Task: estimate the GW (G0W0@r2SCAN) result for ZrPbO3 [Pbam, orthorhombic].
Answer: calculated VBM–CBM gap 4.20 eV

Task: estimate the HSE06 result for Ba2Cu4SnGe3 [P-4m2].
Answer: calculated VBM–CBM gap 0.00 eV

Task: estimate the HSE06 result for CuAgNaF5 [C2/c, monoclinic].
Answer: calculated VBM–CBM gap 1.01 eV

Q: What does r2SCAN+rVV10 give for HgRb2HCl5 [Cmc2_1, orthorhombic]?
A: The calculated VBM–CBM gap is 3.23 eV.

Task: estimate the r2SCAN result for Cd3CaO4 [Cmmm, orthorhombic].
Answer: calculated VBM–CBM gap 0.79 eV

Q: What does HSE06 give for UMgNa2Te4 [P2/m, monoclinic]?
A: The calculated VBM–CBM gap is 1.60 eV.

Q: What does HSE06 give for CuPd6Co [P4/mmm, tetragonal]?
A: The calculated VBM–CBM gap is 0.00 eV.

Q: What does HSE06 give for YbNiO3 [P21/c]?
A: The calculated VBM–CBM gap is 1.09 eV.

Q: What does HSE06 give for C12H16Cl2CuN4O4 [P2_1/c, monoclinic]?
A: The calculated VBM–CBM gap is 4.20 eV.

Task: estimate the r2SCAN result for TbKO2 [R-3m, rhombohedral] (remark: 4f levels left out).
Answer: calculated VBM–CBM gap 4.43 eV

Q: What does HSE06 give for RhSrTeO6 [P312, trigonal]?
A: The calculated VBM–CBM gap is 1.80 eV.

Task: estimate the r2SCAN+U result for FeZnF5 [P-1, triclinic].
Answer: calculated VBM–CBM gap 3.13 eV

Task: estimate the r2SCAN result for Pt6Sr2SiSb [C2/m, monoclinic].
Answer: calculated VBM–CBM gap 0.00 eV

Q: What does HSE06 give for K2TiO3 [Cmcm]?
A: The calculated VBM–CBM gap is 5.19 eV.

Q: What does HSE06 give for CrNa2H2F8 [C2/m, monoclinic]?
A: The calculated VBM–CBM gap is 3.40 eV.

Q: What does r2SCAN give for BaCuP [P63/mmc]?
A: The calculated VBM–CBM gap is 0.00 eV.

Q: What does HSE06 give for Sr3NaBr7 [Cmcm, orthorhombic]?
A: The calculated VBM–CBM gap is 4.98 eV.

Q: What does r2SCAN give for In4MnTlS8 [R3m, rhombohedral]?
A: The calculated VBM–CBM gap is 0.00 eV.

Q: What does r2SCAN+rVV10 give for BaSb2Se4 [P2_1/c, monoclinic]?
A: The calculated VBM–CBM gap is 1.30 eV.

Q: What does HSE06 give for TiCe2LiO6 [P2_1/c, monoclinic]?
A: The calculated VBM–CBM gap is 0.34 eV.

Task: estimate the HSE06 result for V2UTlO8 [P-3m1, trigonal].
Answer: calculated VBM–CBM gap 3.35 eV

Q: What does HSE06 give for TlAlC2O6 [R-3, rhombohedral]?
A: The calculated VBM–CBM gap is 5.36 eV.

Task: estimate the r2SCAN+rVV10 result for YK2P2S7 [C2, monoclinic].
Answer: calculated VBM–CBM gap 2.61 eV

Q: What does HSE06 give for Y6GaSe4 [Cmcm]?
A: The calculated VBM–CBM gap is 0.00 eV.

Task: estimate the r2SCAN+rVV10 result for Ag3CeTe3 [R-3, rhombohedral].
Answer: calculated VBM–CBM gap 0.93 eV

Q: What does HSE06 give for CaMg5Cl12 [C2/m]?
A: The calculated VBM–CBM gap is 6.84 eV.

Q: What does HSE06 give for Sr2EuMoO6 [C2/m]?
A: The calculated VBM–CBM gap is 0.22 eV.

Q: What does HSE06 give for NbTaS4 [Pm, monoclinic]?
A: The calculated VBM–CBM gap is 0.52 eV.

Q: What does r2SCAN+U give for Na2WF6 [P42/mnm]?
A: The calculated VBM–CBM gap is 2.30 eV.

Q: What does HSE06 give for Ni(BF4)F [C2/c]?
A: The calculated VBM–CBM gap is 5.81 eV.

Q: What does HSE06 give for RhCsF4 [P-1, triclinic]?
A: The calculated VBM–CBM gap is 4.13 eV.

Q: What does HSE06 give for AmPdRa2O6 [Fm-3m, cubic]?
A: The calculated VBM–CBM gap is 1.07 eV.